{"formula": "N₂H₄ adsorbed on clean Si(100)-(2×2), primitive cell, buckled dimers", "case": "coverage 0.85 per nm², intact", "xc": "r2SCAN+rVV10", "remark": "at best metastable, as a reacted form is lower in r2SCAN+rVV10", "shortest bond length between an N atom of the adsorbate and an Si atom of the surface [Å]": 1.94, "maximum change in N–N bond length upon adsorption [Å]": 0.028, "largest adsorption-induced change in N-H bond length [Å]": 0.012}
{"formula": "NH3 adsorbed on bare NiSi(010), in the setting Pnma, whose b is the shortest axis", "case": "coverage 0.89 per nm², intact", "xc": "rev-vdW-DF2", "remark": "the thin slab distorts; the surface is metastable, as it has a lower form", "shortest bond length between an N atom of the adsorbate and an Si atom of the surface [Å]": 1.97}
{"formula": "EtNH2 adsorbed on bare CoSi2(111), ending in a Si-Co-Si trilayer", "case": "coverage 0.91 per nm², intact", "xc": "r2SCAN+rVV10", "shortest bond length between an N atom of the adsorbate and an Si atom of the surface [Å]": 1.94, "largest adsorption-induced change in C-N bond length [Å]": 0.029, "largest adsorption-induced change in C-H bond length [Å]": -0.010, "largest adsorption-induced change in N-H bond length [Å]": 0.010}
{"formula": "N(CH₃)₂ on the Si-terminated (021) facet of TiSi₂ in the C49 structure (axis convention a < c < b)", "xc": "rev-vdW-DF2", "closest N(ads)–Si(surf) contact [Å]": 1.85, "closest N(ads)–Ti(surf) contact [Å]": 2.32, "length of the longest C-H bond within the adsorbed species [Å]": 1.10, "r(C–N) within the adsorbate [Å]": 1.48}
{"formula": "surface-bound SiIN(CH₃)₂ on (10-11)-oriented hexagonal MoSi₂ with silicon termination", "xc": "rev-vdW-DF2", "closest N(ads)–Si(surf) contact [Å]": 1.97, "closest Si(ads)–Mo(surf) contact [Å]": 2.58, "shortest Si(adsorbate)–Si(surface) bond length [Å]": 2.63, "r(C–N) within the adsorbate [Å]": 1.49, "r(N–Si) within the adsorbate [Å]": 1.97, "r(Si–I) within the adsorbate [Å]": 2.56}
{"formula": "SiH3N(CH3)2 adsorbed on Si-terminated ZrSi2(021) (axes c < a < b)", "xc": "rev-vdW-DF2", "closest N(ads)–Si(surf) contact [Å]": 1.97, "shortest Si(adsorbate)–Si(surface) bond length [Å]": 2.65, "closest Si(ads)–Zr(surf) contact [Å]": 2.70, "closest H(ads)–Zr(surf) contact [Å]": 1.99, "r(C–N) within the adsorbate [Å]": 1.49, "r(N–Si) within the adsorbate [Å]": 1.98}
{"formula": "SiH₂N(CH₃)₂ on Co/Si-terminated CoSi(100)", "xc": "rev-vdW-DF2", "closest N(ads)–Si(surf) contact [Å]": 1.97, "closest Si(ads)–Co(surf) contact [Å]": 2.21, "shortest Si(adsorbate)–Si(surface) bond length [Å]": 2.50, "closest H(ads)–Co(surf) contact [Å]": 1.57, "r(C–N) within the adsorbate [Å]": 1.48, "r(N–Si) within the adsorbate [Å]": 1.90}
{"formula": "tmeda adsorbed on Si-terminated NiSi2(111)", "case": "tmeda: tetramethylethylenediamine", "xc": "rev-vdW-DF2", "closest N(ads)–Si(surf) contact [Å]": 2.14, "length of the longest C-N bond within the adsorbed species [Å]": 1.50, "internal C-C bond length of the adsorbate [Å]": 1.53}
{"formula": "HNMe2 adsorbed on bare β-Si3N4(0001)", "case": "coverage 0.67 per nm², intact", "xc": "r2SCAN+rVV10", "remark": "the surface is metastable, as it has a lower form", "shortest bond length between an N atom of the adsorbate and an Si atom of the surface [Å]": 1.88, "shortest N-H···N hydrogen bond length, from the adsorbate's H to the acceptor [Å]": 1.75, "largest adsorption-induced change in C-N bond length [Å]": 0.040, "largest adsorption-induced change in N-H bond length [Å]": 0.040, "largest adsorption-induced change in C-H bond length [Å]": -0.013}
{"formula": "SiClN(CH3)2 adsorbed on Ru/Si-terminated CsCl-type RuSi(110)", "xc": "rev-vdW-DF2", "closest N(ads)–Si(surf) contact [Å]": 2.03, "closest Si(ads)–Ru(surf) contact [Å]": 2.38, "shortest Si(adsorbate)–Si(surface) bond length [Å]": 2.59, "r(C–N) within the adsorbate [Å]": 1.48, "r(N–Si) within the adsorbate [Å]": 1.86, "r(Si–Cl) within the adsorbate [Å]": 2.09}